r²SCAN+rVV10 gives Rb<sub>2</sub>Pa<sub>2</sub>NpSe<sub>6</sub> (C2/m, No. 12) a volume of 34 Å³ per atom.
r²SCAN+rVV10 shifted to the HSE06 gap gives Cs<sub>2</sub>NaAcI<sub>6</sub> (Fm-3m, No. 225) an onset of direct absorption at 10 per μm of 5.05 eV, a direct absorption at 589 nm of 0.00 per μm and an efficiency of an ideal solar cell 0.5 μm thick by direct absorption of 0.0 %.
r²SCAN predicts that KBaCoH<sub>6</sub> (F-43m, No. 216) has an electron effective mass of 1.10 electron masses.
r²SCAN+rVV10 predicts that Pd<sub>5</sub>SnSe<sub>2</sub> (I4/mmm, No. 139) has a shear modulus of 35.5 GPa, a Young's modulus of 89.5 GPa, a Poisson ratio of 0.26, a density of 9.32 g/cm³, a hydrostatic bulk modulus of 55.7 GPa and a universal anisotropy index of 1.0.